Calculated properties

formula & space group & system & method & remark & result \\
\hline
reaction RuOF4(g) + 1/2 chd(g) → Ru(s) + 1/3 C6H6(g) + CF2O(g) + 2 HF(g) & - & chd: 1,3-cyclohexadiene & ωB97M(2) with measured sublimation enthalpies & the same calculation in ωB97M-V missed its lab check & ΔH$_{rxn}$(298 K) -4.15 eV \\
interstitial B in the subsurface of Al/Sc-terminated Al$_3$Sc(111) & - & 1.1 × 10¹⁴ B atoms/cm², most stable position in the 2.15–4.3 Å depth range & rev-vdW-DF2 & a host atom moved far off its site & lowest of the three B normal-mode frequencies in a rigid host 282 cm⁻¹; median of the three boron vibration frequencies in the rigid-lattice approximation 312 cm⁻¹; B vibrational frequency (highest of three modes, frozen lattice) 513 cm⁻¹ \\
the reaction MoO2(NH2)Br* → MoO2(NH2)* + Br* on Mo/N-terminated β-Mo2N(001) & - & - & harmonic transition-state theory on rev-vdW-DF2 & this method missed its lab check on barriers & log10 of the forward rate coefficient in s⁻¹ at 200 °C 10.1; log10 of the forward rate coefficient in s⁻¹ at 300 °C 10.6; log10 of the forward rate coefficient in s⁻¹ at 400 °C 10.9; log10 of the reverse rate coefficient in s⁻¹ per surface site at 300 °C, for unit coverages of the reacting species 11.5 \\
SiHCl$_3$ on clean Ge(100)-p(2×2) with buckled dimers & - & undissociated, 0.78 molecules/nm² & ωB97M-V//r2SCAN+rVV10 & the same calculation in r2SCAN+rVV10 missed its lab check; at best metastable, as a reacted form is lower in r2SCAN+rVV10 & adsorption energy (negative if bound) -0.62 eV \\
amorphous In-Ga oxide (In:Ga = 2:1) & - & O atom (bonded to 1 In and 2 Ga; 3.52 Å from the defect) at interstitial H (charge +1; as a hydroxyl; nearest metals Ga at 2.5 Å, Ga at 2.6 Å, Ga at 2.6 Å, In at 2.8 Å and In at 2.9 Å) & DFT (r2SCAN) & such values missed their lab check; a learned potential made the glass; the sign means little, as η is near 1 & ¹⁷O quadrupole coupling C_Q (eQV_zz/h) 4.50 MHz; electric field gradient asymmetry parameter 0.92 \\
4H-SiC & - & point defect Mg$_{Si}$, 4H polytype, charge -1, spin 1/2, on the quasi-cubic site of Si, about Cs symmetry, nucleus: Mg with 4 C at 2.06 to 2.18 Å, part of the defect, 2.18 Å from the atom with the most spin & DD-PBE0 on HSE06 geometries & - & C$_Q$(²⁵Mg) 14.5 MHz; Voronoi spin population of the atom 0.047 electrons \\
oxidative addition Rh(CH$_2$CHCH$_2$)(CO)(g) + SiH$_4$(g) → RhH(CH$_2$CHCH$_2$)(SiH$_3$)(CO)(g) & - & - & r2SCAN-D4//ωB97X-D3(BJ) & the same calculation in ωB97M-V missed its lab check on transition metals' reaction enthalpies; the bond is only partly broken in the product & enthalpy of reaction at 298 K -146.2 kJ/mol \\
gaseous SiMe3(SMe) & - & name: (methanethiolato)trimethylsilane & PBE0-D3(BJ)//ωB97X-D3(BJ) & not checked against measurements & VIE 8.47 eV; adiabatic ionization potential 8.19 eV \\
dissociative attachment of a free electron to Si(GeH$_3$)Cl$_3$ (gas phase, products Si(GeH$_3$)Cl$_2$⁻ and Cl) & - & - & CCSD(T)//ωB97X-D3(BJ) & not checked against measurements & thermodynamic threshold (T = 0 K) 2.03 eV \\
adsorbate-free β-Si$_3$N$_4$(0001) & - & Si atom (bonded to 3 C and Cl) of intact adsorbed SiMe3Cl, surface concentration Γ = 0.67 nm⁻² & r2SCAN ΔSCF on r2SCAN+rVV10 geometries & its lab check passed, but had no case like this; the surface is metastable, as it has a lower form; at best metastable, as a reacted form is lower & binding energy E$_b$ of the silicon 2p3/2 level with respect to the vacuum level of the surface without adsorbates (calibrated to one measured line) 107.52 eV; E$_B$(Si 2p3/2) − E$_B$(substrate Si 2p3/2) 0.71 eV; Si 2p3/2 XPS shift due to initial-state effects, measured from the substrate's own peak 0.46 eV; ΔBE_final(Si 2p3/2) vs. substrate peak 0.25 eV \\
N_O in amorphous In-Zn oxide (In:Zn = 1:3) & - & O site, host d(O–Zn) = 1.95, 1.99, 2.04 Å and d(O–In) = 2.08 Å, E$_F$ = E$_{CBM}$, μ = ½E(N$_2$) and ½E(O$_2$) & DFT (r2SCAN) & a learned potential made the glass; not checked against measurements, and a related check on crystals missed; one site in one model; may include the glass's own relaxation & defect formation energy, q = +1 4.99 eV; defect formation energy, q = -1 4.26 eV \\
HfCl$_4$ on fluorinated TiO$_2$(101) (anatase) carrying 5.2 terminal F and 5.2 bridging F per square nanometre & - & undissociated, 0.86 molecules/nm² & RPA+rSE@PBEsol//r2SCAN+rVV10 & not checked against measurements & adsorption energy (negative if bound) -0.64 eV \\
freestanding (112)-oriented tetragonal HfO$_2$ (P42/nmc) thin film with a thickness of 8 cation layers & - & indexed with a = 3.6 Å, b = 3.6 Å, c = 5.2 Å, O adatoms in a peroxo configuration, 3 per 36 Å² cell on each face & r2SCAN+rVV10 & not checked against measurements; it may have no barrier to the lower form; only metastable & mean bond length of peroxide O bound to 3 cations (at the surface) 2.15 Å; mean Bader charge of peroxide O bound to 3 cations (at the surface) -0.79 e \\
MnP-type NiSi & Pnma & V$_{Ni}$-Ag$_{Ni}$ pair, in the most stable geometry along its diffusion pathway & DFT (r2SCAN) & a rival form or path lies close; not checked against measurements & lowest eigenvalue of the elastic dipole tensor (positive for lattice expansion) 3.8 eV; intermediate eigenvalue of the elastic dipole tensor (positive for lattice expansion) 5.2 eV; largest eigenvalue of the defect force-dipole tensor (positive when the defect expands the lattice) 5.4 eV \\
C$_{96}$H$_{54}$ model of a-C:H at 36 at% H & - & reaction C=C + H2O → C(OH)-CH of one molecule with one C=C bond, at one 1.34 Å bond picked as typical, with the attacked C bonded to 1 H and 2 C, and the double bond's other C to 1 H and 2 C at angles of 119° and 121° to the bond & r2SCAN on r2SCAN+rVV10 geometries & not checked against measurements; the glass is a bond-switching model & reactant complex energy with respect to the isolated molecule and the empty glass 0.29 eV \\
cleavage of the BF–H$_2$O bond in gas-phase BF(OH$_2$) & - & - & CCSD(T)//ωB97X-D3(BJ) & not checked against measurements; the neutral has a lower form & bond dissociation energy at 0 K 0.03 eV \\
MgO & - & point defect Rh$_{Mg}$, net charge +1 per defect, number density 1 x 10^20/cm^3, scattering by free charge carriers excluded & PBEsol (partly with r2SCAN force constants) + T-matrix and Boltzmann transport & the same calculation in r2SCAN missed its lab check on dopants that give free carriers; the defect's scattering is probably a little low & average phonon-defect relaxation rate 1/τ at 2 THz, force-constant change only 0.079 ns⁻¹; average phonon-defect relaxation rate 1/τ at 3 THz, force-constant change only 0.33 ns⁻¹; average phonon-defect relaxation rate 1/τ at 4 THz, force-constant change only 0.96 ns⁻¹; average phonon-defect relaxation rate 1/τ at 6 THz, force-constant change only 4.9 ns⁻¹; average phonon-defect relaxation rate 1/τ at 8 THz, force-constant change only 22 ns⁻¹; average phonon-defect relaxation rate 1/τ at 12 THz, force-constant change only 98 ns⁻¹ \\
surface reaction CH$_2$CHC_ads → CHCHC_ads + H_ads on single-crystal Ir(211) & - & - & harmonic transition-state theory on rev-vdW-DF2 & this method missed its lab check on barriers & log10 of the forward rate coefficient in s⁻¹ at 200 °C 11.9; log10 of the forward rate coefficient in s⁻¹ at 300 °C 12.1; log10 of the forward rate coefficient in s⁻¹ at 400 °C 12.3; log10 of the reverse rate coefficient in s⁻¹ per surface site at 300 °C, for unit coverages of the reacting species 5.8 \\
Pca2_1 ZrO$_2$ (101) slab in vacuum (4 cation layers) & - & polar axis along c, clean surfaces & r2SCAN+rVV10 & the same calculation in HSE06 missed its lab check; the k-mesh can miss a band edge & IE from the bulk valence band edge (P⁺ face) 5.84 eV; ionization energy from the bulk VBM at the negative polar surface 6.82 eV \\
α-cristobalite SiO$_2$(101) surface with 4.9 single silanol groups per nm² & - & band of the O-H stretch of OH bonded to Si (2 modes per cell) at the reacting site before the step O-H* + Si(nPr)Cl3 → O-SiCl3* + C3H8, cell area 1.6 nm² & DFT (PBEsol) & not checked against measurements; rough, from few k-points & in-plane IR intensity per cell (x + y) 800 km/mol \\
gaseous MoCl3(OEt) & - & name: trichloro(ethoxo)molybdenum & ωB97M-V//ωB97X-D3(BJ) & - & ground-state spin multiplicity (2S + 1) 3 \\
gas-phase dissociative electron attachment e⁻ + GeH2(vinyl) → GeH(vinyl)⁻ + H & - & - & r2SCAN-D4//ωB97X-D3(BJ) & not checked against measurements & thermodynamic threshold (T = 0 K) 1.27 eV \\
the aqueous equilibrium [ZrF4(H2O)4] + F⁻ ⇌ [ZrF5(H2O)]⁻ + 3 H2O & - & - & LC-ωPBE-D3(BJ)/SMD//B3LYP-D4 with no outer waters & the same calculation in ωB97M-V/SMD missed its lab check; the method's mean absolute error on like measurements is 8.8 log units & log10 of the association constant at 25 °C 24.5 \\
interstitial hydrogen in amorphous indium gallium zinc oxide (In:Ga:Zn = 4:2:3) & - & 168-atom supercell, sample 4 & DFT (r2SCAN) & a learned potential made the glass; the activation energy is too high, to judge by measurements & percolation barrier for migration, referenced to the deepest site, charge +1 1.63 eV \\
isolated system of one neutral nickel atom and one neutral lanthanum atom & - & ΔE = E$_{pair}$ − ΣE_atom, lowest electronic state identified & scalar-relativistic LDA & not checked against measurements & energy relative to the separated atoms at R = 0.3 Å 9433.0 eV; energy relative to the separated atoms at R = 0.35 Å 6326.8 eV; energy relative to the separated atoms at R = 0.4 Å 4419.3 eV; energy relative to the separated atoms at R = 0.45 Å 3098.6 eV; energy relative to the separated atoms at R = 0.5 Å 2206.1 eV; energy relative to the separated atoms at R = 0.6 Å 1202.0 eV \\
CH$_2$-bridged OSG (SiCOH) with CH$_2$ at 25% of the bridging sites (modeled as Si$_{32}$C$_{16}$O$_{48}$H$_{32}$) & - & reaction Si-C + HCl → Si-Cl + H-C of one molecule with one Si-C bond, one bond chosen as representative, 1.86 Å long, coordination 2 O + 2 C at the attacked Si and 2 H + 2 Si at the leaving C, angles to the bond at that C 107°, 110°, 115° & transition-state theory on r2SCAN+rVV10 & not checked against measurements; the glass is a bond-switching model; rough, as the saddle's unstable mode wasn't resolved; no tunnelling or back reaction & common logarithm of the preexponential factor A in s⁻¹ (T = 900 °C, zero-point contribution included) 12.4 \\
amorphous Al2O3 with 7.2 OH per nm² & - & reaction O-H* + HfCl4 → O-HfCl3* + HCl, 1.11 nm² cell, gas at 10 Pa & transition-state theory on ωB97M-V//r2SCAN+rVV10 & r2SCAN+rVV10 missed its lab check on sticking probabilities; includes a surface proton's move; one patch of a glass that a learned potential made; other bonds change too; the saddle may be that of another motion; the slab has a lower form & log10 of the net rate per site in s⁻¹ at 150 °C, ignoring competing reactions 3.6; log10 of the net rate per site in s⁻¹ at 250 °C, ignoring competing reactions 4.1; log10 of the net rate per site in s⁻¹ at 350 °C, ignoring competing reactions 4.1; log10 of the net rate per site in s⁻¹ at 450 °C, ignoring competing reactions 4.0 \\
Pca2_1 Hf$_{0.5}$Zr$_{0.5}$O$_2$ (101) slab in vacuum (8 cation layers) & - & c is the polar axis, cation planes alternate between Hf and Zr, in-plane strain +1.5% (biaxial), nothing adsorbed & r2SCAN on r2SCAN+rVV10 geometries & not checked against measurements; includes the effect of the field from its faces' net charge; it may have no barrier to the lower form; only metastable & surface excess energy per unit area, averaged over both sides and referenced to the equally strained crystal 1.854 J/m2; formation energy from unstrained monoclinic (P21/c) bulk 614.4 meV per cation \\
a-Ga-Zn-O (Ga:Zn = 1:2) containing an O_i defect & - & peroxide site, bond lengths at q = 0: O(1)–Ga 1.90 Å, O(1)–Zn 2.08 Å, O(2)–Zn 1.92 and 1.98 Å & hybrid DFT (HSE06) & a learned potential made the glass; not checked against measurements, and a related check on crystals missed; a single hole may be bound too weakly; one site in one model; a lower form of another sort isn't counted & effective correlation energy U_eff -1.12 eV \\
the reaction Ti(NH)F2* → TiF2* + NH* on N/Ti-terminated TiN(100) & - & - & r2SCAN+rVV10//rev-vdW-DF2 & this method puts whole depositions too far uphill & reaction energy E$_{rxn}$, non-interacting separate adsorbates 1.68 eV \\
C & Fd-3m & O on C's site, charge -1, 1 unpaired electron & hybrid DFT (HSE06) & rough, as its spin state depends on the k-points & oxygen–carbon distance for the 2 closest carbon neighbors 1.38 angstrom; O–C bond-stretching force constant (2 nearest C neighbours) 20.8 eV/Å²; d(O–C) for the 3rd nearest C atom 2.00 angstrom; O–C bond-stretching force constant k (3rd closest C atom) 7.5 eV/Å²; O–C distance (4th nearest C atom) 2.11 angstrom; spring constant along the line from oxygen to the 4th closest carbon atom 10.4 eV/Å² \\
gaseous Se(NH2)(NEtMe) & - & name: amido(ethylmethylamido)selenium & binary-encounter-Bethe (BEB) theory on Hartree-Fock orbitals with an ωB97M-V threshold & not checked against measurements & σ$_{ion}$ (total, electron impact, 70 eV) 16.9 Å²; σ$_{ion}$ (total, electron impact, 100 eV) 16.4 Å²; σ$_{ion}$ (total, electron impact, 200 eV) 12.9 Å²; σ$_{ion}$ (total, electron impact, 500 eV) 7.49 Å²; σ$_{ion}$ (total, electron impact, 1000 eV) 4.53 Å² \\